DFT results

Task: estimate the r2SCAN result for BaMg3Ir (Pm-3m, #221).
Answer: formation enthalpy -0.27 eV atom⁻¹